Computed values

We ran RPBE//r²SCAN+rVV10 on the etch step (*Ge)(*GeH)2GeH + NH3(g) → (*GeH)2GeH(NH2) + *GeH (NH3 breaking the Ge-Ge back bond) on H-terminated Ge(110) (one H per surface Ge atom) (1.36 nm² surface cell) (remark: r2SCAN+rVV10 missed its lab check on barriers) and found that its activation barrier (from the adsorbed state) is 1.48 eV, its transition-state energy (relative to the separated reactants) is 1.54 eV, its reverse barrier is 0.41 eV and its overall barrier (largest rise from any state to a later one) is 1.54 eV.
When the vapor-phase conversion of Pt(CH2CHCH2)2 into PtH(CH2CHCH2)2(SiH3) via SiH4 oxidative addition is calculated with CCSD(T)//ωB97X-D3(BJ) (remark: the same calculation in ωB97M-V missed its lab check on transition metals' reaction enthalpies), the reaction enthalpy at 298 K is -15.7 kJ/mol.
When an O atom (bonded to 1 In and 2 Ga at 1.84 to 2.25 Å) in amorphous 2:3:1 indium-gallium-zinc oxide (undefected host, quenched structure no. 7) is calculated with HSE06 on r²SCAN geometries (remark: such values missed their lab check; a learned potential made the glass; the sign means little, as η is near 1), the quadrupole coupling C_Q of ¹⁷O is -5.62 MHz.
We ran rev-vdW-DF2 on the band of the symmetric C-H stretch of CH3 bonded to N (2 modes per cell) at the reacting site after the step SiMe3(NMe2) → SiMe3* + NMe2* on bare β-Ga2O3(010) (1.4 nm² cell) (remark: such values missed their lab check in r2SCAN+rVV10; the product may have lower forms) and found that its harmonic wavenumber (intensity-weighted mean) is 2920 cm-1.
When Au_1 on Rh(110) is calculated with r²SCAN+rVV10 (remark: this method missed its lab check on metal adatoms; the slab's magnetism may be an artefact), the adsorption energy from the free atom (negative if bound) is -4.084 eV.
When an O atom (of a hydroxyl; neighbours Ga at 2.01 Å (which has 5 O), Zn at 2.14 Å (4 O), In at 2.33 Å (6 O); H at 0.985 Å; 0.98 Å from the defect) at interstitial H (charge +1; as a hydroxyl; nearest metals Ga at 2.5 Å, Zn at 2.7 Å, In at 2.8 Å, Ga at 3.4 Å and Ga at 3.4 Å) in amorphous In-Ga-Zn oxide (In:Ga:Zn = 1:3:2) (1 eV broadening, energy scale calibrated to ZnO's measured peak) is calculated with r²SCAN with a full core hole (remark: not checked against measurements; a learned potential made the glass), the peak cross-section of the O K-edge absorption (1st of 3 peaks) is 1.38 Mb, the peak cross-section of the O K-edge absorption (2nd of 3 peaks) is 1.44 Mb and the peak cross-section of the O K-edge absorption (3rd of 3 peaks) is 0.43 Mb.
We ran rev-vdW-DF2//r²SCAN+rVV10 on the etch step (*Si)2SiBr2 + Br2(g) → (*Si)SiBr3 + *SiBr (Br2 breaking the Si-Si back bond; once the site has reacted with 1 Br2) on Si(100)-(2×1) passivated with one Br per dimer atom (two per dimer) (1.18 nm² surface cell) (remark: not checked against measurements; includes the strain of a crowded layer; one ligand starts as a bridge to another atom) and found that its adsorption energy before reaction (negative if bound) is -0.30 eV.
When the reaction CH3CH2I* → C2H5* + I* on Mo(110) precovered with 2.7 CH2CHCH2 per nm² (1.12 nm² cell) is calculated with optB88-vdW//rev-vdW-DF2 (remark: the same calculation in rev-vdW-DF2 missed its lab check on clean surfaces' barriers; any barrier to entering the layer is left out), the energy of the transition state relative to the gas-phase reactant is -0.94 eV.